r²SCAN+rVV10 on rescaled rev-vdW-DF2 geometries gives Rh(100) with one Rh atom 1.8 Å below the surface replaced by Br (Br shifts off the site during geometry optimization) (remark: the same calculation in rev-vdW-DF2 missed its lab check on pure metals; metastable, as the impurity lies over 1 eV lower away from the site) a substitution energy (Br taken from gaseous HBr minus ½ H2, Rh returned to solid Rh) of 2.52 eV and a segregation energy (from the like site 3.7 Å deep, negative if this site is favored) of -0.80 eV.